First-principles data

Crystal  Symmetry  System  Functional  Theoretical band gap [eV]  observed
ordered In0.5Al0.5N  R3m  -1.6% biaxial strain in the (10-10) plane  GW (G0W0@HSE06)  2.36  In0.5Al0.5N (alloy, wurtzite, P63mc): optical gap = 2.56 eV (film, sputtered on sapphire, degenerate n-type 10^20-10^21 cm-3, Burstein-Moss shifted)
MoGeSi  Fdd2  -  DFT (PBEsol)  0.00  -
rock-salt strontium monoxide  Fm-3m  -  HISS+SOC  5.53  band gap = 5.7 eV
Mg2AuAg  Fm-3m  started as I4/mmm  DFT (PBEsol)  0.00  -